Simulation summary

formula & symmetry & theory & density of states N(E) averaged over approximately EF ± 0.4 eV [states/eV per atom] \\
\hline
Y6N5F & C2/m & PBEsol & 0.202 \\